Computed values

crystal; symmetry; system; functional; remark; defect formation energy [eV]
Hf3PtS8; -; neutral Hf vacancy defect (Vac_Hf) (site 1 of 2) in a sheet, supercell size: 36 atoms, reference: pure elements; MACE-MPA-0 (machine-learned potential); -; 6.6
monoclinic Lu2O3; C2/m; neutral Lu interstitial (Lu_i), Lu-rich limit, 30-atom supercell; MACE-MPA-0+D3(BJ) (machine-learned potential); -; 2.9
Al6P3AsSb2; P3m1; neutral Sb-on-As antisite (Sb_As), supercell size: 48 atoms, reference: pure elements; DFT (PBEsol); -; 0.9
SnGe5; P3m1; neutral Ge vacancy (site 2 of 10), 48-atom cell, Sn-rich; TPSS; doubtful: it includes the strain energy of another functional's geometry; 2.0
Y3Mn3S8; R-3m; neutral Y vacancy defect (Vac_Y), supercell size: 28 atoms, reference: pure elements; r2SCAN meta-GGA; "not the ground state; doubtful: it includes the strain energy of another functional's geometry"; 8.5
rutile HfO2; -; neutral Hf vacancy defect (Vac_Hf), Hf-rich limit, 24-atom supercell; r2SCAN meta-GGA; doubtful: two programs disagree under PBEsol; 18.8
SrPt2ZnIn; I-4m2; neutral In-on-Sr antisite, 25-atom cell, from the pure elements; HSE06 hybrid DFT; doubtful: it includes the strain energy of another functional's geometry; 1.8
Ti3Pt2NiSi3; P3m1; neutral Ni vacancy defect (Vac_Ni), supercell size: 36 atoms, reference: pure elements; DFT (PBEsol); -; 2.6
ordered InP0.5As0.5; Cc; neutral P vacancy defect (Vac_P) (site 2 of 2), supercell size: 32 atoms, reference: pure elements; DFT-LDA; doubtful: it includes the strain energy of another functional's geometry; 2.6
Cu6TaVTe8; P-4m2; neutral Te vacancy defect (Va_Te) (next to 3 Cu and 1 Ta), supercell size: 32 atoms, reference: pure elements; DFT-LDA; doubtful: it includes the strain energy of another functional's geometry; 4.0
InGaSTe; Pm; neutral Ga-on-In antisite (Ga_In) (next to 1 In and 3 S), supercell size: 32 atoms, reference: pure elements; HSE06 hybrid DFT; doubtful: it includes the strain energy of another functional's geometry; -0.1
Zr4AuSnC2; P-6m2; neutral Sn vacancy defect (Vac_Sn), supercell size: 32 atoms, reference: pure elements; MACE-MPA-0 (machine-learned potential); -; 2.1
Zr6FeGa2; P-62m; neutral interstitial N atom (N_i), supercell size: 27 atoms, reference: pure elements; DFT (PBEsol); -; -2.7
In2GaAlO6; P1; neutral O vacancy defect (Vac_O) (site 2 of 6), supercell size: 30 atoms, reference: pure elements; DFT (PBEsol); -; 3.7
IrRhPd; P-3m1; neutral Ir-on-Pd antisite (Ir_Pd), supercell size: 54 atoms, reference: pure elements; r2SCAN meta-GGA; -; 0.4
CrPd14Te; P4/mmm; neutral Pd vacancy (site 1 of 5), 32-atom cell, from the pure elements; HSE06 hybrid DFT; doubtful: it includes the strain energy of another functional's geometry; 1.5
Rb2CaThSe4; P2/m; neutral Rb vacancy (site 1 of 2), 32-atom cell, from the pure elements; DFT (PBEsol); -; 3.2
HfZrNb2N4; P-6m2; neutral Hf vacancy defect (Vac_Hf), supercell size: 32 atoms, reference: pure elements; r2SCAN meta-GGA; -; 1.7
Ba3Bi4O12; Im-3; neutral Bi interstitial, 38-atom cell, from the pure elements; DFT (PBEsol); -; -2.8
SnSi5C2Ge4; P1; neutral Ge vacancy defect (Vac_Ge) (site 2 of 4), supercell size: 24 atoms, reference: pure elements; DFT-LDA; doubtful: it includes the strain energy of another functional's geometry; -0.3
CdZn7S6Se2; P1; neutral Zn vacancy defect (Vac_Zn) (site 7 of 7), supercell size: 32 atoms, reference: pure elements; MS0; doubtful: it includes the strain energy of another functional's geometry; 4.1
Re4Al11; P-1; neutral interstitial C atom (C_i), Re-rich limit, 30-atom supercell; DFT (PBEsol); -; 1.4
NbSnS2Se2; P-3m1; neutral Se vacancy defect (Vac_Se), supercell size: 24 atoms, reference: pure elements; rVV10; -; 2.1
Mg2WPd9; P4/mmm; neutral Pd-on-W antisite (Pd_W), supercell size: 48 atoms, reference: pure elements; BLYP; doubtful: it includes the strain energy of another functional's geometry; -0.1
NiCuAl3; P3m1; neutral Cu-on-Al antisite (Cu_Al) (next to 6 Al, 3 Cu and 3 Ni), supercell size: 30 atoms, reference: pure elements; DFT (PBEsol); -; 0.6
LiInP2O7; P21; neutral O vacancy defect (Vac_O) (site 2 of 7), supercell size: 44 atoms, reference: pure elements; DFT (PBEsol); -; 4.3
MgCdZn2Te4; Pm; neutral Zn vacancy defect (Vac_Zn) (site 1 of 2), supercell size: 32 atoms, reference: pure elements; DFT-LDA; doubtful: it includes the strain energy of another functional's geometry; 2.5
BaMgIn3; I4mm; neutral In vacancy defect (Vac_In) (5-fold site), supercell size: 25 atoms, reference: pure elements; r2SCAN meta-GGA; -; 1.6
Pt2Pd5Al; Pbam; neutral Pt vacancy defect (Vac_Pt), supercell size: 32 atoms, reference: pure elements; PET-OMAD-S (machine-learned potential); -; 1.5
AgZnIn; P3m1; neutral In-on-Zn antisite (In_Zn), supercell size: 27 atoms, reference: pure elements; r2SCAN meta-GGA; doubtful; -0.1
Hf4O; R-3; neutral Hf vacancy defect (Vac_Hf) (14-fold site), O-rich limit, 30-atom supercell; BEEF-vdW; doubtful: it includes the strain energy of another functional's geometry; 1.4
Ga5As4Sb; I-4; neutral Ga-on-Sb antisite, 40-atom cell, from the pure elements; r2SCAN meta-GGA; doubtful; 1.6